DFT results

When a freestanding HfO2 membrane with (101) faces and 8 cation layers, derived from the polar oIII polymorph (Pca2_1) (polar axis c, with 1 HF taken up on each face per 36 Å² cell) is calculated with HSE06 on r²SCAN+rVV10 geometries (remark: not checked against measurements; includes the effect of the field from its faces' net charge; it may have no barrier to the lower form; only metastable), the excess energy per surface area (mean of both faces, relative to the crystal and free HF at 0 K) is 0.646 J/m² and the energy relative to the bulk monoclinic (P21/c) phase and free HF at 0 K is 256.0 meV per cation.